Calculated properties

Crystal & Functional & Hirshfeld charge of Al in the first product [e] & Distance between the newly bonded O and H atoms in the second product [angstrom] & BO_Mayer(O–H) of the new bond in product 2 & Hirshfeld charge on O in the second product [e] \\
\hline
homogeneous gas-phase step Al(N(CH$_{3}$)$_{2}$)3 + O ⟶ OH + Al(CH$_{3}$NCH$_{2}$)(N(CH$_{3}$)$_{2}$)2 & ωB97X-D3(BJ) & 0.59 & 0.98 & 0.99 & -0.17 \\